Calculated properties

| compound | case | functional | remark | result |
|---|---|---|---|---|
| β-Si3N4(10-10) with 4.5 NH2 and 4.5 NH per nm² | band of the N-H stretch of NH bonded to two Si (2 modes per cell) at the reacting site after the step N-H* + HfCl4 → N-HfCl3* + HCl, 1.3 nm² cell | r2SCAN+rVV10 | such values missed their lab check in r2SCAN+rVV10; the product may have lower forms | intensity-weighted band center in the harmonic approximation 3565 1/cm; band position with Morse anharmonic correction 3406 1/cm; harmonic wavenumber with deuterium substituted for hydrogen 2606 1/cm |
| hydroxylated α-cristobalite SiO2(101) (single silanols, 4.9 OH/nm²) | band of the Si-O stretch of OH bonded to Si (mixed with the motion of the slab's own bonds; 3 modes per cell) at the reacting site after the step O-H* + HfI4 → O-HfI3* + HI, 1.6 nm² cell | rev-vdW-DF2 | such values missed their lab check in r2SCAN+rVV10; the product may have lower forms | intensity-weighted band center in the harmonic approximation 944 1/cm |
| hydroxylated α-Al2O3(0001) (15.3 bridging OH/nm²) | band of the antisymmetric C-H stretch of CH3 bonded to Si (4 modes per cell) at the reacting site before the step O-H* + O-SiMe2(NMe2)* → (O)2SiMe2* + HNMe2 (earlier: SiMe2(NMe2)2 binds at O-H and loses NMe2 as HNMe2), 1.4 nm² cell | DFT-PBEsol | such values missed their lab check in r2SCAN+rVV10 | intensity-weighted band center in the harmonic approximation 3027 1/cm |
| hydroxylated monoclinic HfO2(-111) slab carrying 2.3 bridging and 2.3 terminal OH groups per square nanometer | band of the bend of OH bonded to Hf (one mode per cell) at the reacting site before the step O-H* + GaEt3 → O-GaEt2* + C2H6, 1.3 nm² cell | r2SCAN+rVV10 | such values missed their lab check in r2SCAN+rVV10 | harmonic wavenumber 689 1/cm |
| Ge-I | Sn–H complex (Sn_Ge–H_i), at the measured lattice, charge -1, C3v symmetry, local vibrational mode: the highest of 2, mainly a stretch of Ge-H | DFT (r2SCAN) | the cell may be too small | harmonic wavenumber 1424 1/cm; harmonic vibrational frequency (64-site supercell, single k-point) 1468 1/cm; ω_harm (defect H → D) 1011 1/cm |
| bare amorphous InGaZnO4 | band of the symmetric C-H stretch of CH3 bonded to Al (the lower in wavenumber of 2 such; one mode per cell) at the reacting site before the step AlMe2* → AlMe* + Me* (earlier: AlMe3 monomer dissociates at its bond to Me), 1.2 nm² cell | DFT-PBEsol | such values missed their lab check in r2SCAN+rVV10; one small patch, and a learned potential made the glass | harmonic wavenumber 2884 1/cm |
| zinc-blende GaAs | As–O complex (As_Ga–O_As), charge +1, C3v symmetry, local vibrational mode: the only one, 2-fold degenerate | PBEsol at r2SCAN's lattice | - | harmonic vibrational frequency (64-site supercell, single k-point) 407 1/cm |
| (110)-oriented silicon with hydrogen surface termination outside the reaction site | band of the antisymmetric Ge-H stretch of GeH3 bonded to Ge (one mode per cell) at the reacting site after the step Ge2H6(g) → GeH3* + GeH3* (at two bonded surface atoms (bare Si and bare Ge)), 1.3 nm² cell | rev-vdW-DF2 | the product may have lower forms | harmonic wavenumber 2056 1/cm |